CrFeSi in F-43m / SevenNet-0 (machine-learned potential) / energy of formation -0.11 eV per atom
(010)-oriented BeS₃Zn₂ surface in #44, 5.5 Å thick / DFT-LDA / electron affinity 3.59 eV
(100)-oriented Fe₂Ir surface in #12, 16.7 Å thick / GGA-PBEsol / net moment 1.57 μB per atom
SrLa2Cu6 in P6/mmm, (10-10) surface, 19.1 Å film / GGA-PBEsol / density of states within about 0.2 eV of the Fermi level 0.715 states/eV per atom
(110)-oriented AgAl₃Mn₂ surface in #123, 7.8 Å thick / GGA-PBEsol / work function 4.68 eV
(100)-oriented As₂Au₄Ba surface in #12, 12.0 Å thick / GGA-PBEsol / density of states within about 0.2 eV of the Fermi level 0.329 states/eV per atom
elpasolite CuF₆K₂Na / GGA-PBEsol / largest spin moment on one atom 1.126 μB
ZrPd7As2 in I4/mmm, Nb substituting for Zr, 1 in 5 / r2SCAN meta-GGA / substitution energy 2.06 eV
NbO₄V in #51, neutral vanadium self-interstitial, 24-atom cell, chemical potentials of the pure elements / mBEEF (remark: doubtful: it includes the strain energy of another functional's geometry) / defect formation energy 2.00 eV
(010)-oriented BaPd₂SbSn surface in #11, 9.3 Å thick / WC / work function 3.56 eV
(112̄0)-oriented AlC₂Nb₄P surface in #187, 7.9 Å thick / r2SCAN meta-GGA / work function 3.69 eV
BaSe3 in Cmcm / PET-OMAD-S (machine-learned potential) / energy of formation -0.98 eV per atom
pyrite-type PbO2 in Pa-3, Cl substituting for O, 1 in 16 / r2SCAN+rVV10 / substitution energy 1.06 eV
F₅MnMo in #15, neutral fluorine vacancy (site 2 of 3), 28 atoms per supercell / r2SCAN meta-GGA / net spin moment of the cell 7.001 μB / largest spin moment on one atom 4.597 μB
(0001)-oriented AlGa₈Pd₆ surface in #148, 10.3 Å thick / HSE06 hybrid DFT / work function 4.31 eV
(010)-oriented CdHRb₂Sb surface in #11, 7.1 Å thick / GGA-PBEsol / electron affinity 1.86 eV